Simulation summary

Formula; Symmetry; Method; Heat of formation [eV/atom]
La₆P₂SBr₃; C2/m; r2SCAN+rVV10; -1.91
K2MnCr2Se6; C2/m; r2SCAN+rVV10; -1.02
Cu₆ZnGa₂; C2/m; r2SCAN meta-GGA; -0.08
V2CSb; R-3m; r2SCAN meta-GGA; -0.38
LiCuRhF6; C2/c; r2SCAN+U; -2.15
CrCmTeO₆; P3̄1c; r2SCAN+U; -2.32
Y3Cu4Ge4; Immm; r2SCAN meta-GGA; -0.66
Cs₂NaInBr₄; P2/m; r2SCAN+rVV10; -1.59